Calculated properties

Compound; Symmetry; System; Method; Ionization potential (IP) [eV]
Cs2HgSnTe4; I-42m; (100) surface, 4.5 Å film; r²SCAN; 5.20